Simulation summary

Formula  Space group  Method  Result
Li15Si4  I-43d  r2SCAN  nearest neighbours (Li–Si) 2.62 Å; nearest neighbours (Li–Li) 2.66 Å
Ba₃MgZn₇  Cmcm  r2SCAN  nearest neighbours (Zn–Zn) 2.47 Å; nearest neighbours (Mg–Zn) 3.03 Å; nearest neighbours (Ba–Zn) 3.46 Å